Compound, Space group, System, Method, Remark, Result, measured
VAlC2, P3m1, -, DFT-PBEsol, -, density of states within about 0.2 eV of the Fermi energy 0.403 states/eV per atom; mean carrier speed at the Fermi energy 3.443 10⁵ m/s; GH 70.97 GPa; isotropic Young's modulus in the Voigt–Reuss–Hill (VRH) scheme 189.1 GPa; elastic modulus C11 297.0 GPa; elastic modulus C12 208.0 GPa, -
PdAuAgCu, No. 119, -, optPBE-vdW, -, density of states within about 0.2 eV of the Fermi energy 0.299 states/eV per atom; mean carrier speed at the Fermi energy 9.137 10⁵ m/s, -
Heusler MnCo2Si, -, under biaxial strain of +3% in the (110) plane, SCAN, -, density of states within about 0.2 eV of the Fermi energy 0.302 states/eV per atom; mean carrier speed at the Fermi energy 5.358 10⁵ m/s; spin polarization ratio near the Fermi energy 92.17 %; maximum local spin moment 3.195 μ_B, "unstrained MnCo2Si (L21, Fm-3m): ordered moment = 3.6 μB (for Mn)"
Nb2RuNi, No. 123, -, DFT-HSE06, -, density of states within about 0.2 eV of the Fermi energy 0.709 states/eV per atom; mean carrier speed at the Fermi energy 5.908 10⁵ m/s, -
SrCo2Pb2, No. 139, -, r2SCAN-L, -, density of states within about 0.2 eV of the Fermi energy 0.636 states/eV per atom, -
BaSrCa2Pt, P4/mmm, -, DFT-HSE06, -, density of states within about 0.2 eV of the Fermi energy 0.585 states/eV per atom, -
LuMo5, P4/mmm, -, DFT (LDA), -, density of states within about 0.2 eV of the Fermi energy 0.744 states/eV per atom, -
Hf2Ti2C, No. 164, -, LAK, -, density of states within about 0.2 eV of the Fermi energy 0.657 states/eV per atom, -
Ta3CN2, Cm, -, DFT-PBEsol, -, density of states within about 0.2 eV of the Fermi energy 0.446 states/eV per atom; intraband plasma frequency ωp (isotropic average) 3.986 eV; ⟨ρλ⟩ (orientational average) 13.11 10⁻¹⁶ Ω m², -
Ba2N2F, No. 15, under biaxial strain of -2% in the (001) plane, r2SCAN+SOC, -, density of states within about 0.2 eV of the Fermi energy 0.352 states/eV per atom, -
PtPd2, Cmcm, -4.5% uniaxial strain along [001], DFT-PBEsol, -, density of states within about 0.2 eV of the Fermi energy 1.810 states/eV per atom; elastic strain energy 8.398 meV per atom; σ_uniaxial (tensile > 0) -3.666 GPa, -
RuGe2, No. 12, under 10 GPa pressure, r2SCAN+SOC, "doubtful: the average over energy may be far from the value at the Fermi level itself, and can even change the other way", density of states within about 0.2 eV of the Fermi energy 0.159 states/eV per atom, -